DFT results

[GGA-PBEsol] CsNb9S18 (P-6m2), wavelength: 555, thickness: 200: reflectivity difference ΔR between polarisations at λ = 555 nm = 8 points
[r²SCAN] B1 zinc selenide: reflectivity difference ΔR between polarisations at λ = 555 nm = 0 points